Calculated properties

aminated monoclinic HfO2(001), with 3.8 bridging NH2 and 3.8 bridging OH per nm², surface Hf atom (bonded to 6 O; 1.7 Å below the adsorbate-free surface's top heavy atom) beside adsorbed atomic O, coverage 0.95 per nm² by PBEsol ΔSCF on r2SCAN+rVV10 geometries (remark: its lab check passed, but had no case like this; the surface is metastable, as it has a lower form; at best metastable, as a reacted form is lower; a bond of the surface opens; less sure for a transition metal in a compound) => Hf 4f7/2 core-level shift with respect to the substrate line 0.09 eV